Simulation summary

Q: What does Stillinger-Weber (force field) give for ordered Cd<sub>0.5</sub>Zn<sub>0.5</sub>S (P3m1, #156) (ε<sub>biax</sub> = -4.5% in the (0001) plane, all other strains zero)?
A: The energy relative to the unstrained cell is 51.69 meV/atom and the mean in-plane stress, positive in tension is -8.641 GPa.

Q: What does MACE-MPA-0 (machine-learned potential) give for ordered In<sub>0.75</sub>Ga<sub>0.25</sub>Sb (Cm, #8) ((001) in-plane biaxial strain of -0.5%)?
A: The energy relative to the unstrained cell is 0.339 meV/atom and the mean in-plane stress, positive in tension is -0.319 GPa.

Task: estimate the DFT (PBE) result for Ba1 Br1 Cu2 P1 (I4mm, #107) ((001) in-plane biaxial strain of +3%).
Answer: energy relative to the unstrained cell 11.34 meV/atom and mean in-plane stress, positive in tension 2.463 GPa

Q: What does DFT (PBE) give for ordered InTe<sub>0.75</sub>S<sub>0.25</sub> (Cmmm, #65) ((001) in-plane biaxial strain of +0.8%)?
A: The energy relative to the unstrained cell is 0.607 meV/atom and the mean in-plane stress, positive in tension is 0.400 GPa.

Q: What does PET-MAD-S 1.6 (machine-learned potential) give for Al3 As1 In1 N3 (P3m1, #156) ((0001) in-plane biaxial strain of +2%)?
A: The energy relative to the unstrained cell is 7.905 meV/atom and the mean in-plane stress, positive in tension is 4.379 GPa.

Q: What does DFT (PBEsol) give for AlTaO4 (Cmc21) (+2.25% biaxial strain in the (001) plane)?
A: The energy relative to the unstrained cell is 11.31 meV/atom and the mean in-plane stress, positive in tension is 6.942 GPa.

Task: estimate the PET-OMat-S (machine-learned potential) result for In5N2Sb3 (I-4m2) (-0.8% biaxial strain in the (001) plane).
Answer: energy relative to the unstrained cell 0.728 meV/atom and mean in-plane stress, positive in tension -0.536 GPa

Q: What does DFT (PBE) give for tantalum pentoxide (Cmmm, #65) (uniaxially strained by +4.5% along [001])?
A: The energy relative to the unstrained cell is 53.12 meV/atom and the uniaxial stress, positive in tension is 25.54 GPa.